Computed values

r2SCAN+U predicts that O7 P2 V1 [#15] (remark: the crystal is unstable) has a −ΔE_rxn with H2O(s) of 0.26 eV per molecule.